First-principles data

formula, system, method, remark, smallest-magnitude principal value of the ⁶⁹Ga hyperfine tensor [MHz], intermediate-magnitude principal value of the ⁶⁹Ga hyperfine tensor [MHz], ⁶⁹Ga principal hyperfine coupling constant (largest in magnitude) [MHz]
GaN (gallium mononitride), "substitutional Fe on the Ga site paired with substitutional Sc on the Ga site (Fe_Ga–Sc_Ga), charge 0, spin 5/2, about C1 symmetry, nucleus: Ga with 4 N at 1.93 to 1.96 Å, 3.24 Å from the atom with the most spin", HSE06 hybrid DFT, the isotropic part lacks core polarization, 6.31, 7.00, 9.58
monoclinic gallium sesquioxide, "substitutional Mg on the Ga site paired with substitutional Zn on the Ga site (Mg_Ga–Zn_Ga), charge -1, spin 1/2, on the Ga site with 4 O at a mean 1.84 Å and the Ga site with 6 O at a mean 2.00 Å, about C1 symmetry, nucleus: Ga with 4 O at 1.83 to 1.87 Å, 3.36 Å from the atom with the most spin", HSE06 hybrid DFT, the isotropic part lacks core polarization, -13.5, -14.7, -15.0